Computed values

non-crystalline In-Zn oxide of metal composition In:Zn = 2:1, In atom (bonded to 5 O and 1 H; to 6 O without the defect; 2.31 Å from the defect) at an O vacancy holding two H (charge +2; as one H on metal and a hydroxyl; the missing O was bonded to 4 In; nearest metals In at 1.9 Å, In at 2.4 Å, In at 2.5 Å, In at 2.9 Å and Zn at 3.5 Å) | DFT-r2SCAN (remark: such values missed their lab check, which had only other elements; a learned potential made the glass) | quadrupole coupling constant C_Q of ¹¹⁵In: 276 MHz | electric field gradient asymmetry parameter: 0.49
hexagonal lanthanum(III) oxide, Hf_La–O_i, charge +2, spin 1/2, about C1 symmetry, nucleus: La with 8 O at 2.34 to 3.03 Å, 2.77 Å from the atom with the most spin | r2SCAN on HSE06 geometries | Voronoi spin population of the atom: -0.006 electrons
non-crystalline In-Ga oxide of metal composition In:Ga = 1:5, O atom (bonded to 4 Ga at 1.94 to 2.15 Å), defect-free, quenched sample 7 | LAK on r2SCAN geometries (remark: such values missed their lab check; a learned potential made the glass) | ¹⁷O C_Q: -2.37 MHz
an extra Mo atom in amorphous GeSe, mean over cells' lowest sites | PBEsol on r2SCAN geometries (remark: not checked against measurements; a learned potential made the glass) | E(2+/+) - E_VBM: 0.32 eV | E(+/0) - E_VBM: 0.41 eV
α-quartz SiO2 (P3221), N on O's site next to interstitial Li, charge +1, spin 1/2, about C1 symmetry, nucleus: Si with 3 O at 1.59 to 1.64 Å, 1 N at 1.72 Å and 1 Li at 2.58 Å, 1.72 Å from the atom with the most spin | PBEsol on HSE06 geometries | Voronoi spin population of the atom: 0.005 electrons
substrate-free film of 4 cation layers cut parallel to (110) from crystalline SnO2 of the α-PbO2 structure type (Pbcn), indexed on a 4.7 × 5.7 × 5.2 Å cell, with 2 HF taken up on each face per 39 Å² cell | r2SCAN+rVV10 (remark: not checked against measurements) | diagonal component of the surface stress tensor along the 5.23 Å cell edge (tension positive): -0.74 N/m | surface stress f⊥ (perpendicular to the 5.23 Å cell edge, positive for tension): 0.32 N/m | shear surface stress abs(f12) (axis 1 along the 5.23 Å lattice vector): 0.00 N/m
Si DB with Si_2O backbonding near the HfSiO4/Si(001) interface, 0.6 Å into the Si from interface 2, the lower (001) face of Si against HfSiO4, total charge 0, reaction: Si-Cl + H2O → Si-OH + HCl | HSE06 + transition-state theory with a kT/h prefactor (remark: one path at one site in one model; the molecule starts bonded to another atom; more than one step, with one saddle converged; not checked against measurements) | order of magnitude, log10(k/s⁻¹), of the forward rate with zero-point vibrational energy correction at 125 °C: -5.7 | order of magnitude, log10(k/s⁻¹), of the forward rate with zero-point vibrational energy correction at 400 °C: 2.1
O vacancy near the amorphous La2O3/amorphous SiO2 interface, 1.2 Å into the amorphous SiO2 from interface 1, total charge 0, reaction: Si-Si + H2O → Si-OH + H-Si | HISS + transition-state theory with a kT/h prefactor (remark: one path at one site in one model; a route with other bond changes is lower; not checked against measurements) | log10(k_reverse [s⁻¹]) at 125 °C, incl. ZPE: -30.1 | log10(k_reverse [s⁻¹]) at 400 °C, incl. ZPE: -12.3
GaP (gallium(III) phosphide) (F-43m), in shear on (111) along [-1-12], other stresses relaxed | DFT-r2SCAN (remark: this method missed its lab check) | ideal shear strength τ_max (first peak of true stress vs. strain): 14.1 GPa | ratio of ideal shear strength to shear modulus: 0.297
pristine AlN(10-10), ordered monolayer of the phosphonic acid C11H26NO3P (R-PO(OH)2 → RPO3H* + H*, R = 11-aminoundecyl, H* on a surface anion), 4.32 molecules per nm², 2 per cell | rev-vdW-DF2 (remark: this kind of calculation missed its lab check; such changes were mostly too negative; protons moved, so the layer isn't quite the equation's product; the molecules pull a cation off the surface, and may etch it) | work function shift ΔΦ on coating (vacuum-level step, excluding band bending): -1.66 eV
bixbyite-In2O3(001)/a-Al2O3 heterostructure, O atom (bonded to 3 Al at 1.73 to 1.94 Å; 2.1 Å from the defect's centre; 2.4 Å into the amorphous Al2O3 from the interface) at an O vacancy (charge +2; 1.9 Å into the amorphous Al2O3 from the interface) in a stack | PBEsol ΔSCF on HSE06 geometries (remark: atoms' shifts narrowly missed their lab check; one small model of the interface; includes a wider rearrangement of the stack) | O 1s CLS vs. the same atom with the defect absent: 0.47 eV | O 1s core-level shift in the initial-state approximation, with respect to the same atom in the absence of the defect: 0.59 eV | core-hole screening contribution to the O 1s shift with respect to the same atom in the absence of the defect: -0.12 eV
C5H5 overlayer on Al-terminated NiAl(100), 1.0 nm² cell | rev-vdW-DF2 (remark: a forced packing, past saturation) | Φ at 5.0 adsorbates per nm²: 3.70 eV | mean Bader charge per adsorbate at 5.0 per nm²: -1.03 e | Φ at 6.0 adsorbates per nm²: 3.44 eV | mean Bader charge per adsorbate at 6.0 per nm²: -0.79 e